[r²SCAN] PbZr₃O₇ (P2₁/m): hole effective mass mh* harmonically averaged over directions = 2.240 m_0
[PBEsol] CdGePAs (Cc) (remark: doubtful: the gap is so narrow that the bands may be inverted): hole effective mass mh* harmonically averaged over directions = 0.054 m_0
[PBEsol] Au8SiGeO8 (P-4): hole effective mass mh* harmonically averaged over directions = 1.157 m_0, Voigt–Reuss–Hill shear modulus = 8.77 GPa, Young's modulus (Voigt–Reuss–Hill average) = 25.45 GPa, highest zone-center phonon frequency of the computed cell = 854.9 1/cm, energy of mixing ΔE_mix (reference states: Au₄SiO₄ and Au₄GeO₄, both in space group P42/n) = -0.304 meV atom⁻¹, Poisson's ratio from the Hill-averaged bulk and shear moduli = 0.451
[rMGGAC] Mg₂Al₂S₂Se₃ (P3̄m1): hole effective mass mh* harmonically averaged over directions = 0.643 m_0
[PBEsol] ZnBi2O4 (C2/m): hole effective mass mh* harmonically averaged over directions = 0.935 m_0, Voigt–Reuss–Hill shear modulus = 30.30 GPa, Young's modulus (Voigt–Reuss–Hill average) = 78.33 GPa, Poisson's ratio from the Hill-averaged bulk and shear moduli = 0.292, longitudinal wave speed cL in a polycrystal = 3.433 km/s
[r²SCAN] BeCd₄S₅ (I4̄): hole effective mass mh* harmonically averaged over directions = 0.417 m_0
[r²SCAN] Ba₂SrCaSe₃S (Pm): hole effective mass mh* harmonically averaged over directions = 0.519 m_0, energy of mixing ΔE_mix (reference states: Ba₂SrCaSe₄ and Ba₂SrCaS₄, both in space group P2/m) = 3.273 meV atom⁻¹
[rVV10] 4H-AgI, isolated sheet, 3 layers: hole effective mass mh* harmonically averaged over directions = 0.473 m_0